Computed values

Calculations on ordered Sn₀.₅Si₃.₅C (Cm) ((001) in-plane biaxial strain of -1.6%) with DFT-r2SCAN yield a volume per atom of 17 Å³ per atom.